DFT (r2SCAN) predicts that Mo2PbSrO8 (I-4, No. 82) has a volume of 14.8 Å³/atom.
DFT (PBEsol) gives Re2Ba6N6O (R-3, No. 148) (+1.6% biaxial strain parallel to (0001)) a volume of 21.7 Å³/atom.
HISS gives Nb4Mo3Ni2 (P-3m1) a volume of 15.5 Å³/atom.
PET-OMat-S (machine-learned potential) gives Ru8Ta (I4/mmm, No. 139) (-0.5% [001] uniaxial strain) a volume of 14.3 Å³/atom.